RPBE ΔSCF on r²SCAN+rVV10 geometries run on bare Rh(111), surface Rh atom (bonded to 9 Rh, and to N of the adsorbate; 0.1 Å above the adsorbate-free surface's top heavy atom; one of 2 alike) beside intact adsorbed SiH(NMe2)3, coverage 1.01 per nm² (remark: its lab check passed, but had no case like this; partly dissociated, with a bond stretched by over 18%; at best metastable, as a reacted form is lower) finished: rhodium 3d5/2 electron binding energy below the Fermi level after calibration against a single experimental peak = 307.18 eV, binding energy offset of the rhodium 3d5/2 photoemission peak from the substrate's own peak = -0.04 eV